Simulation summary

Q: What does MACE-MPA-0 (machine-learned potential) give for TaNbCN in Pmm2 (1 + 1 superlattice)?
A: The atomic volume is 11.3 A^3/atom.